With LAK with a full core hole on r²SCAN geometries, we obtain for an O atom (neighbours Ga at 1.83 Å (which has 4 O), Ga at 1.99 Å (5 O), Ga at 2.09 Å (5 O), Ga at 2.09 Å (5 O)) in amorphous Ga2O3 (defect-free, quenched sample 3, 1 eV broadening, energy scale calibrated to ZnO's measured peak) (remark: not checked against measurements; a learned potential made the glass) a peak cross-section of the O K-edge absorption (1st of 2 peaks) of 1.21 Mb and a peak cross-section of the O K-edge absorption (2nd of 2 peaks) of 0.91 Mb.
Calculations on an O atom (neighbours Ga at 1.95 Å (which has 5 O), Zn at 2.00 Å (5 O), In at 2.15 Å (5 O), In at 2.37 Å (6 O)) in amorphous InGaZnO4 generated with a cooling rate of 3 K/ps (quenched structure 1, no defects, broadening of 1 eV, energy axis shifted so the ZnO peak matches experiment) with LAK with a full core hole on r²SCAN geometries (remark: not checked against measurements; a learned potential made the glass) yield a peak cross-section of the O K-edge absorption (1st of 2 peaks) of 1.04 Mb and a peak cross-section of the O K-edge absorption (2nd of 2 peaks) of 0.75 Mb.